Simulation summary

Calculations on a neutral Ag vacancy in Sc2AgAl2 (P4/mbm) (30-atom cell, from the pure elements) with mBEEF (remark: doubtful: it includes the strain energy of another functional's geometry) yield an E_form of 2.15 eV.